Calculations on PtAgCu6 (P4/mmm) with SevenNet-0 (machine-learned potential) yield a shear modulus (Hill average) of 42.40 GPa, a Young's modulus (Hill average) of 115.2 GPa, an elastic constant C11 of 173.4 GPa, an elastic constant C12 of 113.4 GPa, an elastic constant C13 of 120.3 GPa and an elastic constant C33 of 163.4 GPa.
With LDA, we obtain for MnLiRb<sub>2</sub>H<sub>6</sub> (P-3m1) a shear modulus (Hill average) of 11.62 GPa, a Young's modulus (Hill average) of 29.26 GPa, an elastic constant C11 of 42.51 GPa, an elastic constant C12 of 15.23 GPa, an elastic constant C13 of -0.25 GPa and an elastic constant C33 of 68.39 GPa.
With r2SCAN, we obtain for Ga<sub>3</sub>VTi<sub>4</sub> (I4/mmm) a shear modulus (Hill average) of 56.34 GPa, a Young's modulus (Hill average) of 148.5 GPa, an elastic constant C11 of 241.7 GPa, an elastic constant C12 of 42.77 GPa, an elastic constant C13 of 122.7 GPa and an elastic constant C33 of 166.0 GPa.
With SevenNet-0 (machine-learned potential), we obtain for Ag<sub>5</sub>Cd<sub>4</sub> (I4/mmm) a shear modulus (Hill average) of 13.12 GPa, a Young's modulus (Hill average) of 37.13 GPa, an elastic constant C11 of 90.34 GPa, an elastic constant C12 of 63.52 GPa, an elastic constant C13 of 64.87 GPa and an elastic constant C33 of 88.35 GPa.